Task: estimate the HSE06 + spin-orbit coupling result for In₀.₅Ga₀.₅P/In₀.₅Ga₀.₅As₀.₁₂₅P₀.₈₇₅ grown on GaAs(001).
Answer: conduction band offset Ec(second layer) − Ec(first layer) -0.0572 eV, valence band offset Ev(first layer) − Ev(second layer) -0.0997 eV, calculated energy gap of the first layer 1.94 eV and calculated energy gap of the second layer 1.78 eV